At the DFT-r2SCAN level, Cu5Ni3 (space group #65) shows a D_calc of 9.295 g/cc, an average nearest-neighbor distance ⟨d_NN⟩ of 2.488 Å, a lattice parameter along the a axis of 7.070 Å, a b-axis lattice constant of 7.081 Å, a c-axis lattice parameter of 3.524 Å and an average nearest-neighbor distance at the 12-coordinate Cu site of 2.500 Å.

At the DFT-PBEsol level, Rb3K2LiAs2 (space group #166) shows a bulk modulus B of 15 GPa.

At the LDA (VWN) level, CuAl6 (space group #12) (at 5 GPa) shows a D(E) averaged from about 0.2 eV below to about 0.2 eV above E_F of 0.335 states/eV per atom.

At the r2SCAN+D3(BJ) level, methylammonium hexafluorosilicate (space group #15) shows an atomic volume of 8.9 Å³/atom.